| crystal | space group | theory | result |
|---|---|---|---|
| LiAg2VO4 | I-4 | r²SCAN | average phonon frequency of the Li atoms 422 cm^-1; average phonon frequency of the Ag atoms 68 cm^-1; average phonon frequency of the V atoms 392 cm^-1; average phonon frequency of the O atoms 412 cm^-1 |
| Ca6PtO8 | Fm-3m | r²SCAN | average phonon frequency of the Ca atoms 238 cm^-1; average phonon frequency of the Pt atoms 174 cm^-1; average phonon frequency of the O atoms 394 cm^-1 |
| Gd3FeO6 | Cmc21 | r2SCAN+U | average phonon frequency of the Gd atoms 139 cm^-1; average phonon frequency of the Fe atoms 274 cm^-1; average phonon frequency of the O atoms 401 cm^-1 |
| Ag2Cr2SnS6 | C2/m | r²SCAN | average phonon frequency of the Ag atoms 80 cm^-1; average phonon frequency of the Cr atoms 236 cm^-1; average phonon frequency of the Sn atoms 139 cm^-1; average phonon frequency of the S atoms 269 cm^-1 |
| La3LuBeS7 | P63 | r²SCAN | average phonon frequency of the La atoms 101 cm^-1; average phonon frequency of the Lu atoms 116 cm^-1; average phonon frequency of the Be atoms 435 cm^-1; average phonon frequency of the S atoms 225 cm^-1 |
| Ag2ScGaSe4 | I-4 | r2SCAN+rVV10 | average phonon frequency of the Ag atoms 72 cm^-1; average phonon frequency of the Sc atoms 224 cm^-1; average phonon frequency of the Ga atoms 173 cm^-1; average phonon frequency of the Se atoms 145 cm^-1 |
| LiGdP4O12 | C2/c | r²SCAN | average phonon frequency of the Li atoms 397 cm^-1; average phonon frequency of the Gd atoms 129 cm^-1; average phonon frequency of the P atoms 644 cm^-1; average phonon frequency of the O atoms 533 cm^-1 |
| GeSb | C2/m | r2SCAN+rVV10 | average phonon frequency of the Ge atoms 176 cm^-1; average phonon frequency of the Sb atoms 114 cm^-1 |